DFT results

A freestanding sheet of VMoSeTe3 (+1.2% equibiaxial in-plane strain) was studied in DFT (PBEsol) (remark: doubtful), where its WF equals 5.15 eV.